Calculated properties

## alpha-quartz SiO2 in P3221, vacancy of Si, net spin 0 μB at charge 0 and 1 μB at charge -1, in a metastable form at charge 0
DD-r²SCAN results
remark: may be a broken-symmetry spin state; one charge is never the lowest (negative U)
(0/−) charge transition level above the VBM: 5.09 eV
(0/−) charge transition level below the CBM: 5.49 eV

## Ti atom adsorbed on the surface of a freestanding 1T-PtS2 monolayer
dielectric-dependent range-separated hybrid r²SCAN results
remark: one charge is never the lowest in HSE06 (negative U); such values missed their lab check
(2+/+) charge transition level above the VBM: 0.42 eV
(2+/+) charge transition level below the CBM: 2.74 eV
position of the +2/+1 defect transition level relative to E_vac: -6.84 eV

## interstitially incorporated Cu in amorphous La2Si2O7, energetically preferred site of each cell, arithmetic mean over cells
r2SCAN meta-GGA results
remark: not checked against measurements; a learned potential made the glass
(2+/+) charge transition level above the VBM: 1.71 eV
(+/−) charge transition level above the VBM: 3.61 eV

## Sb-doped puckered GeSe monolayer, Sb on the Ge sublattice, free-standing
r²SCAN+rVV10 results
remark: such values missed their lab check
(+/−) charge transition level above the VBM: 0.89 eV
(+/−) charge transition level below the CBM: 0.72 eV
position of the +1/-1 defect transition level relative to E_vac: -4.10 eV

## zinc-blende GeSi, F-on-Ge substitution (FGe)
HSE06 hybrid DFT results
(+/0) charge transition level above the VBM: 0.18 eV
(+/0) charge transition level below the CBM: 0.91 eV
(0/−) charge transition level above the VBM: 0.54 eV
(0/−) charge transition level below the CBM: 0.55 eV

## W-substitutional Mn in freestanding ML 2H-WSe2
r²SCAN+rVV10 results
remark: such values missed their lab check
(+/0) charge transition level above the VBM: 0.35 eV
(+/0) charge transition level below the CBM: 1.35 eV
position of the +1/0 defect transition level relative to E_vac: -4.99 eV
(0/−) charge transition level above the VBM: 1.22 eV
(0/−) charge transition level below the CBM: 0.48 eV
position of the 0/-1 defect transition level relative to E_vac: -4.12 eV

## zinc-blende GaAs in F-43m, O on As's site next to a vacancy of Ga, in its lowest form at each charge
r2SCAN meta-GGA results
(0/−) charge transition level above the VBM: 0.12 eV
pressure dependence of the (0/-1) level above EV, d(ET − EV)/dP: -11 meV/GPa
d(EC − ET)/dp, 0/-1 level: 121 meV/GPa

## alpha-Al2O3 in R-3c, vacancy of Al, net spin 2 μB at charge +1 and 3 μB at charge 0, in a metastable form at charge 0
DD-r²SCAN results
(+/0) charge transition level above the VBM: 1.85 eV
(+/0) charge transition level below the CBM: 8.30 eV

## wurtzite GaN in P63mc, As on Ga's site, net spin 1 μB at charge +1 and 0 μB at charge 0
HISS results
remark: one charge is never the lowest (negative U); this method missed its lab check
(+/0) charge transition level above the VBM: 2.79 eV
(+/0) charge transition level below the CBM: 1.26 eV
measured: GaN (P63mc): defect level above the valence band 0.6 eV (for As, donor-like state, approximate value)

## N on O's site in amorphous Ga-Zn oxide (Ga:Zn = 1:1), at an O site originally bonded to Ga at 1.89 Å, Zn at 1.94 Å, Zn at 1.97 Å, Zn at 2.05 Å
HSE06 hybrid DFT results
remark: a learned potential made the glass; not checked against measurements, and a related check on crystals missed; one site in one model
(+/−) charge transition level above the VBM: 1.39 eV

## 3C-SiC in F-43m, Ca on C's site
HSE06 hybrid DFT results
remark: a less sure level
(4+/3+) charge transition level above the VBM: 0.40 eV
(4+/3+) charge transition level below the CBM: 1.82 eV
(3+/2+) charge transition level above the VBM: 1.01 eV
(3+/2+) charge transition level below the CBM: 1.22 eV
(2+/+) charge transition level above the VBM: 1.53 eV
(2+/+) charge transition level below the CBM: 0.70 eV

## Si, Sr at a substitutional site (SrSi)
HSE06 hybrid DFT results
remark: not converged with the cell's size
(+/0) charge transition level above the VBM: 0.49 eV
(+/0) charge transition level below the CBM: 0.65 eV
(0/−) charge transition level above the VBM: 0.76 eV
(0/−) charge transition level below the CBM: 0.38 eV
measured: Si (Fd-3m): defect level below the conduction band 0.28 eV (for Sr, donor)